Calculated properties

Fr2LiAmI6 (space group Fm-3m) by r2SCAN+rVV10 shifted to the HSE06 gap -> direct absorption at 589 nm 9.5 per μm, efficiency of an ideal solar cell 0.5 μm thick by direct absorption 26.6 %
YPt3Al2 (space group P6_3/mmc) by DFT (r2SCAN) -> colour CIELAB (L*) 72, colour CIELAB (a*) 5, colour CIELAB (b*) 1, colour CIELAB (C*) 6
K3AgMgCl6 (space group R-3m) by r2SCAN+rVV10 -> electron density of states mass 0.46 m_e, effective density of conduction states at 300 K 7.9e+18 per cm³, distance to the next conduction band 2.13 eV, hole mass 10 m_e, hole density of states mass 24 m_e, effective density of valence states at 300 K 2.9e+21 per cm³
AuIn (space group Cmcm) by DFT (r2SCAN) -> unscreened plasma energy of free electrons 7.70 eV, least unscreened plasma energy over polarisations 7.28 eV, lowest plasmon 11.15 eV, plasmonic quality −ε1/ε2 at 633 nm 1.0, sunlight absorbed by an opaque piece 20 %, daylight through a 10 nm film 16 %
MgVTeO6 (space group P-31c) by DFT (r2SCAN) -> electron density of states mass 6.3 m_e, effective density of conduction states at 300 K 3.9e+20 per cm³, distance to the next conduction band of its spin 0.00 eV, distance to the conduction bottom of the other spin 0.41 eV, hole mass 6.3 m_e, hole density of states mass 8.8 m_e
TiNbTe4 (space group P2/m) by r2SCAN+rVV10 -> formation energy -0.65 eV/atom
AgScP2O7 (space group C2) by DFT (r2SCAN) -> shear modulus 48.5 GPa, Young's modulus 130 GPa, Poisson ratio 0.34, density 4.08 g/cm³, hydrostatic bulk modulus 131 GPa, universal anisotropy index 1.6
YbP5 (space group P2_1) by DFT (r2SCAN) -> resistivity times mean free path along worst axis 360 ×10⁻¹⁶ Ω m², spin polarisation of current 19 %
CaYNiO4 (space group I4mm) by r2SCAN+U -> resistivity times mean free path along worst axis 240 ×10⁻¹⁶ Ω m², spin polarisation of current 100 %
Cd2GeSe4 (space group I-4) by r2SCAN+rVV10 -> distance to the next valence band 0.00 eV
Sm2Mn12P7 (space group P-6) by DFT (r2SCAN) -> states at the Fermi level 0.51 per eV per atom
TiV5Au2 (space group P-4m2) by DFT (r2SCAN) -> interband ε2 (0.5 eV) 95, interband ε2 (0.75 eV) 62, interband ε2 (1 eV) 47, interband ε2 (1.25 eV) 42, interband ε2 (1.5 eV) 38, interband ε2 (2 eV) 29